Simulation summary

compound & symmetry & case & method & remark & N(E) within ~0.4 eV of EF [states/eV per atom] \\
\hline
Cu11Ga3 & Pm & - & HSE12s & - & 0.230 \\
Ba2Mg17 & R-3m, rhombohedral & v_Mg (q = 0) center (12-fold site), 38-atom host supercell & DFT (PBEsol) & - & 0.535 \\
Ir5In2Sn5 & I4mm & - & r2SCAN+rVV10 & doubtful: the average over energy may be far from the value at the Fermi level itself, and can even change the other way & 0.377 \\
Ti2Mo3Si4 & P21/c & - & mBEEF & - & 0.655 \\